Calculations on F on the O site of an amorphous HfO2 film stacked between Pt(111) electrodes (interface #1, 9.0 Å from the electrode's outermost atomic layer, in amorphous HfO2, CN = 4 (Hf), 9.9×10¹³/cm²) with r2SCAN meta-GGA (remark: one site in one model; the charge is unsure) yield a charge state at the electrode's Fermi level of 1 e.

With transition-state theory on ωB97M-V//r2SCAN+rVV10, we obtain for the reaction OH* + aniline → NHPh* + H2O on (0001) face of 4H-SiC with a single OH on every outermost silicon (at a gas pressure of 10 Pa, in a 0.98 nm² simulation cell) (remark: not checked against measurements; on the hexagonally stacked one of this polytype's two terraces; with estimated vibrations) a Arrhenius activation energy of desorption of the gaseous product (250 °C) of 0.41 eV and a log10 of the rate constant of desorption of the gaseous product in s⁻¹ (250 °C) of 12.5.

Calculations on the gas-phase dissociative ionization e⁻ + HfCl2(NMe2) → HfCl(NMe2)⁺ + Cl + 2 e⁻ with B2GP-PLYP-D3(BJ)//ωB97X-D3(BJ) (remark: not checked against measurements) yield a thermochemical threshold energy at 0 K of 11.70 eV.

With PBE0-D3(BJ)//ωB97X-D3(BJ), we obtain for the gas-phase dissociative ionization e⁻ + MoO2Cl2(NHMe2) → MoOCl2(NHMe2) + O⁺ + 2 e⁻ (remark: not checked against measurements; a ground state's spin is unsure) a thermochemical threshold energy at 0 K of 19.23 eV.

Calculations on the gas-phase dissociative ionization e⁻ + Si(iPr)Cl2 → SiCl2 + iPr⁺ + 2 e⁻ with ωB97M-V//ωB97X-D3(BJ) (remark: not checked against measurements) yield a thermochemical threshold energy at 0 K of 8.85 eV.

Calculations on gaseous SiH3I (name: iodosilane) with ωB97M-V//ωB97X-D3(BJ) (remark: not checked against measurements) yield an adiabatic electron affinity of 0.33 eV and an anion vertical detachment energy of 2.00 eV.

With HSE06 on r2SCAN geometries, we obtain for an H that isn't a hydroxyl's at interstitial H (charge 0; with a neutral H atom or a hole on O) in low-density amorphous InGaZnO4 (4.75 g/cm³) (remark: a learned potential made the glass; such forms are almost never the stable ones; some sites aren't minima in HSE06; most sites ionize in HSE06) an isotropic ¹H hyperfine coupling (mean over 7 sites) of 878 MHz, an isotropic ¹H hyperfine coupling (lowest of 7 sites) of 604 MHz, an isotropic ¹H hyperfine coupling (highest of 7 sites) of 1178 MHz and a scatter (1σ) of the isotropic ¹H hyperfine coupling (over 7 sites) of 210 MHz.

With CCSD(T)//ωB97X-D3(BJ), we obtain for the gas-phase dissociation SiHMe2Cl → SiMe2Cl + H (remark: not checked against measurements) a bond dissociation energy at 0 K of 3.99 eV.